Formula	Symmetry	Case	Functional	Result
NbO4Y	P2/c	+2.4% (001) biaxial strain	PBEsol	longest distance from Y to its first shell of neighbours 2.524 Å; strain normal to the (001) plane -1.708 %
FeB-type NiY	-	-	PBE	longest distance from Y to its first shell of neighbours 2.982 Å
YAlO3	Pnma	-1% uniaxial strain along [001]	PBEsol	longest distance from Y to its first shell of neighbours 2.575 Å; mean transverse strain 0.302 %
YF3	Pnma	+1.5% biaxial strain in the (001) plane	PBE	longest distance from Y to its first shell of neighbours 2.388 Å; strain normal to the (001) plane -3.259 %
CRe2SiY	Cmcm	external pressure of 4 GPa	PBE	longest distance from Y to its first shell of neighbours 2.705 Å; change in volume -1.834 %
Bi2Y	Cmce	-	PBE	longest distance from Y to its first shell of neighbours 3.492 Å
Y3BiO4Se2	Amm2	-1% biaxial strain in the (010) plane	r²SCAN	longest distance from Y to its first shell of neighbours 2.248 Å; strain normal to the (010) plane 0.543 %
Fe5Ni5Y2	Amm2	+3% (001) biaxial strain	PBE	longest distance from Y to its first shell of neighbours 3.249 Å; strain normal to the (001) plane -2.674 %